Computed values

crystal & space group & case & functional & electron work function [eV] \\
\hline
orthorhombic Pd$_{2}$Zn (101) surface & Pnma & - & r²SCAN & 4.7 \\
Mg4In3 & Immm & (001) surface & r²SCAN & 3.7 \\